According to HSE06@PBE, ordered Ge0.5Sn0.5O (P4mm) (constrained to the CdSnO2 lattice) has a calculated lowest direct bandgap of 2.582 eV.